{"compound": "LiTlHfF6", "space_group": "P312", "method": "PET-OMat-S (machine-learned potential)", "remark": "without LO-TO splitting", "highest Γ-point phonon frequency [cm-1]": 569}
{"compound": "YAu5", "space_group": "P6/mmm", "system": "lattice parameters set to YZn5 values", "method": "r²SCAN", "c-axis resistivity scaling figure of merit (ρ0λ) [10⁻¹⁶ Ω m²]": 8.234}